Computed values

- Ca₃CdO₄ (space group P4/mmm): r2SCAN calculated lowest direct bandgap 2.772 eV
- 2H-WTe₂, sheet, N = 4 layers: rev-vdW-DF2 calculated Eg 0.88 eV [measured: WTe2 (1T', 6-layer polytype): band gap = 0.06 eV (quantum spin Hall monolayer on bilayer graphene/6H-SiC, ARPES)]
- Au₂S (space group Pn-3m), Pb at the Au position, 1 of 16 replaced: PBEsol (remark: doubtful: the cells may differ in a second way, such as a distortion that only some of them made, so their differences needn't come from the stated change) ΔE_sub 0.32 eV
- Pt₄GeSi₃ (space group Pm), Cu at the Si position (site 3 of 3), 1 of 12 replaced: r2SCAN (remark: doubtful: it includes the strain energy of another functional's geometry) ΔE_sub 0.17 eV
- WMo2 (space group Fmmm), (001) surface, 13.3 Å film: PW91 γ_surf 2.90 J m-2
- AlIn2Ga3As6 (space group P31m): PBEsol (remark: doubtful: the gap is so narrow that the bands may be crossed or inverted) calculated Eg 0.05 eV
- Heusler Ni₂MgSn, (110) facet, film thickness 8.6 Å: PBE+rVV10L electron work function 4.16 eV
- As4P3I3 (space group Cm): PBE+D3(BJ) (remark: without LO-TO splitting) highest optical phonon frequency at Γ 354 cm-1
- Cd2SSe (space group P3m1), neutral Se vacancy (site 3 of 3), 36-atom cell: HSE06@PBE calculated widest DOS gap near the Fermi level EF 1.769 eV, calculated electronic gap between occupied and empty levels 1.769 eV
- MgGa2P2 (space group P63/mmc), Y substituting for Mg, 25% Y: PBE density of states within about 0.4 eV of the Fermi energy 0.153 states/eV per atom
- InAlN2 (space group Pmn21), (010) surface, 5.9 Å film: SevenNet-0 (machine-learned potential) γ_surf 2.68 J m-2
- Fe₂TaVO₈ (space group Amm2): r2SCAN volume 12.4 Å³ per atom
- LiMg₂ (space group P6₃/mmc), (0001) facet, film thickness 15.1 Å: PBE average distance from each atom to its closest neighbor 3.087 angstrom, separation of the film's two opposite outermost atomic planes 12.69 angstrom, separation of the closest pair of atoms 3.068 angstrom
- ScAl₃N₄ (space group Pmm2), neutral N monovacancy (next to 3 Al and 1 Sc), periodic cell with 32 atoms: PBE average nearest-neighbor outward relaxation at the defect site -0.001 angstrom, largest displacement magnitude among host-lattice atoms 0.105 angstrom
- SnSSe (space group C2/m), sheet, 1-layer slab: PBE+D3(BJ) cleavage energy 0.34 J m-2
- L12 Au3Ag (space group Pm-3m): AM05 density of states within about 0.2 eV of the Fermi energy 0.262 states/eV per atom, Fermi-surface average of vF 10.59 10⁵ m/s